DFT results

crystal & space group & theory & V/N [Å^3/atom] \\
\hline
ordered SnS$_{0.5}$Se$_{0.5}$ & R$\bar{3}$m & LDA & 24.4 \\